crystal, space group, system, experimental value, method, remark, result
Ga5Fe12V6Ge, No. 65, -, -, DFT (r2SCAN), -, largest atomic magnetic moment 2.17 Bohr magnetons; volume magnetization μ_0M 0.00 T; abs(P(E_F)) 0.00 %
Ca2MgMn2P2O2, I4/mmm, -, -, DFT (r2SCAN), -, average volume per atom 15.3 Å³/atom
FeSc4Si, No. 97, -, -, DFT (r2SCAN), -, magnetic moment 0.05 μ_B/atom
SnCoBi2O6, No. 15, -, -, r²SCAN+U+rVV10, -, largest atomic magnetic moment 2.59 Bohr magnetons; volume magnetization μ_0M 0.00 T; energy of the lowest non-ferromagnetic order relative to the ferromagnetic state -6.4 meV per magnetic atom
Ba3SiSe5, P63mc, (0001) surface, -, DFT (r2SCAN), perhaps lowered by a distortion, E_surf 0.40 J m-2
MoCa3O5, No. 12, -, -, DFT (r2SCAN), -, formation energy from the elements -2.77 eV/atom
Mo2MgLa4O12, No. 2, -, -, r²SCAN+U, -, theoretical minimum direct energy gap 1.56 eV
SnLiAs, No. 166, -, -, r²SCAN+rVV10, -, D_calc 5.06 g/cm³; E_hull (compound itself excluded from the hull) -1 meV/atom; cohesive energy E_c 3.14 eV/atom; DOS at the Fermi level 0.04 per eV per atom
Mn2Mg3N4, No. 10, -, -, DFT (r2SCAN), -, magnetic moment 0.00 μ_B/atom
TiLiSCl3, No. 162, -, -, hybrid DFT (HSE06), -, theoretical band gap 1.08 eV
SnO2, I4/m, -, "SnO2 (cassiterite (rutile structure), P42/mnm): bulk modulus = 212.3 GPa (298 K, adiabatic)", DFT (r2SCAN), -, bulk elastic modulus 110 GPa
Si2CNF, No. 156, -, -, hybrid DFT (HSE06), -, theoretical minimum direct energy gap 5.08 eV